Task: estimate the PBEsol result for orthorhombic Li3Ca2Sc3 (space group #38).
Answer: mean interatomic distance between lithium and its 8 nearest neighbouring atoms 3.193 Å